compound, case, theory, remark, result
(-111) facet of monoclinic HfO2 bearing 2.3 terminal and 2.3 bridging hydroxyl (OH) groups per square nanometer, "reaction O-H* + HfCl4 → O-HfCl3* + HCl at a full inhibitor layer of (dimethylamino)trimethylsilane (bound by SiMe3(NMe2) + H* → SiC3H9* + C2H7N; 3.1 per nm²), in-plane cell area 1.31 nm²", r2SCAN+rVV10, an unconfirmed saddle, transition-state Bader charge of the reacting O atom -1.28 e; transition-state Bader charge of the reacting H atom 0.33 e; transition-state Bader charge of the reacting Hf atom 2.46 e; transition-state Bader charge of the reacting Cl atom -0.33 e
clean (100)-oriented TiN surface, "reaction [C4H9S]* + MoO2(acac)2 → acac* + [C4H9S]MoO2(acac) (MoO2(acac)2 = bis(acetylacetonato)dioxomolybdenum) at a full inhibitor layer of butanethiol (bound by BuSH → C4H9S* + ½ H2; 5.6 per nm²), less one molecule per cell,, 1.78 nm² surface unit cell, gas-phase pressure of 10 Pa", transition-state theory on rev-vdW-DF2//r2SCAN+rVV10, "not checked against measurements; a higher saddle may lie on the way; a structure isn't fully relaxed; from a constrained structure, not a true saddle; its electronic state is in doubt; the reference layer relaxed to a lower form; with estimated vibrations", "kB T² d ln k/dT for the reaction from the adsorbed state at 250 °C 3.59 eV; common logarithm of the forward reaction rate coefficient (per second, from the adsorbed state) at 250 °C -24.2"